| Compound | Symmetry | expt. | Method | Result |
|---|---|---|---|---|
| Sc3Ni7Cu2 | R-3m | - | DFT-r2SCAN | product of resistivity and electron mean free path along the least favourable axis 17.7 ×10⁻¹⁶ Ω m² |
| Ga-jadeite (NaGaSi2O6) | - | - | DFT-HSE06 | calculated minimum direct band gap 6.55 eV; calculated SOC-corrected band gap 6.45 eV |
| RbMn4S8 | R-3m | - | DFT-r2SCAN | first-neighbor distance r(Mn–S) 2.34 Å; first-neighbor distance r(Rb–S) 3.40 Å |
| Ba3GaS4Br | Pnma | - | r2SCAN+rVV10 | C11 70.8 GPa; C12 27.7 GPa; C13 29.2 GPa; C22 91.2 GPa; C23 36.0 GPa; C33 61.6 GPa |
| SrTiO3 (STO) | P21/m | SrTiO3 (perovskite): band gap = 3.2 eV (indirect, approximate) | GW (G0W0 from r2SCAN) | calculated Eg 6.26 eV |
| BaAgCrTe3 | P21/m | - | r2SCAN+rVV10 | C46 -2.9 GPa |
| Tl2Rh2USe6 | C2/m | - | r2SCAN+rVV10 | magnetisation μ0M 0.081 T; spin polarization at EF 61 % |
| Cs2VSeS2 | C2/m | - | r2SCAN+rVV10 shifted to the HSE06 gap | n(0) 2.11; optical dielectric constant 4.44; refractive index n (λ = 589 nm) 2.28; static electronic birefringence 0.303; optical birefringence at 589 nm 0.474; optical absorption edge at 1 μm⁻¹ (direct transitions only) 2.19 eV |
| HfNbMn2 | I4/mmm | - | DFT-r2SCAN | C_abs/V of a small sphere in water (400–700 nm) 11 μm²/μm³; C_abs/V of a small sphere in water (700–1350 nm) 3.3 μm²/μm³ |
| Ca2Ni3ZnGe4 | P-4m2 | - | DFT-r2SCAN | energy width ΔE of the hyperbolic window 0.00 eV; average interband ε₂ between 800 and 2500 nm 31 |
| Li4GaCr3O8 | P2/m | - | r2SCAN+U shifted to the HSE06 gap | optical absorption edge at 1 μm⁻¹ (direct transitions only) 5.27 eV; calculated absorption edge offset above Eg 0.16 eV; optical absorption edge at 10 μm⁻¹ (direct transitions only) 5.53 eV; coefficient of direct absorption for 589 nm light 0.00 per μm; ideal solar conversion efficiency of a 0.5 micron thick PV cell without phonon-assisted absorption 0.0 % |
| CsTl(HF2)2 | I422 | - | DFT-r2SCAN | electron effective mass for density of states calculations 3.7 mₑ; effective density of states in the conduction band at 300 K 1.8e+20 per cm³; splitting between the lowest and second-lowest conduction bands 0.59 eV; effective mass (holes) 1.4 mₑ; DOS effective mass m*_DOS (holes) 1.5 mₑ; effective density of states at the valence band edge at 300 K 4.4e+19 per cm³ |
| Al2(CN2)3 | R-3c | - | r2SCAN shifted to the HSE06 gap | optical absorption edge at 1 μm⁻¹ (direct transitions only) 4.74 eV; calculated absorption edge offset above Eg 0.56 eV; optical absorption edge at 10 μm⁻¹ (direct transitions only) 5.36 eV; coefficient of direct absorption for 589 nm light 0.00 per μm; ideal solar conversion efficiency of a 0.5 micron thick PV cell without phonon-assisted absorption 0.0 % |
| Y4NiRh3 | Pmmm | - | DFT-r2SCAN | per-atom electron population of the occupied Y(4d) states 2.0; occupied Y 4d band centre relative to EF -2.44 eV; per-atom electron population of the occupied Ni(3d) states 8.9; occupied Ni 3d band centre relative to EF -1.74 eV; per-atom electron population of the occupied Rh(4d) states 8.4; occupied Rh 4d band centre relative to EF -2.47 eV |
| Sc(SO4)(OH) | C2/c | - | DFT-HSE06 | calculated minimum direct band gap 6.81 eV; calculated SOC-corrected band gap 6.67 eV |
| Ba3Ga2Pb2 | Immm | - | DFT-r2SCAN | per-atom electron population of the occupied Pb(6s) states 1.6; occupied Pb 6s band centre relative to EF -8.57 eV; per-atom electron population of the occupied Pb(6p) states 3.6; occupied Pb 6p band centre relative to EF -1.66 eV |
| Bi5Se8 | F-43m | - | r2SCAN+rVV10 | C_abs/V of a small sphere in water (400–700 nm) 4.1 μm²/μm³; C_abs/V of a small sphere in water (700–1350 nm) 2.3 μm²/μm³ |
| Y2CBr2 | P-3m1 | - | r2SCAN+rVV10 | electron effective mass 0.52 mₑ |
| C8H12CdCl2N6O6 | P-1 | - | r2SCAN+rVV10 | rigidity modulus 7.5 GPa; modulus of elasticity 19.9 GPa; Poisson ratio 0.32; crystal density 2.15 g/cm3; modulus of hydrostatic compression 17.4 GPa; universal elastic anisotropy index 1.2 |
| MoAl4 | Cm | - | DFT-r2SCAN | first-neighbor distance r(Mo–Al) 2.53 Å; nearest-neighbour Al–Al distance 2.62 Å |
| Sr5Ga2Al3Sn | P-6m2 | - | DFT-r2SCAN | imaginary part of the dielectric constant due to interband transitions at 3 eV 13; imaginary part of the dielectric constant due to interband transitions at 5 eV 5.7 |
| CaGa5 | Immm | - | DFT-r2SCAN | calcium 3d density of states at the Fermi energy per eV per calcium atom 0.23; gallium 4s density of states at the Fermi energy per eV per gallium atom 0.065; gallium 4p density of states at the Fermi energy per eV per gallium atom 0.23 |
| RbTl2ZrI8 | P-1 | - | r2SCAN+rVV10 | electric field gradient Vzz at Rb -1.05 ×10²¹ V/m²; (Vxx − Vyy)/Vzz at the Rb site 0.17; Rb quadrupolar coupling magnitude 3.39 MHz; highest ν_NQR(Rb) 1.70 MHz; electric field gradient Vzz at Tl -11.3 ×10²¹ V/m²; (Vxx − Vyy)/Vzz at the Tl site 0.45 |
| Ba4PtAg | P4/mmm | - | DFT-r2SCAN | Fermi-level DOS including spin-orbit effects 0.66 per eV per atom |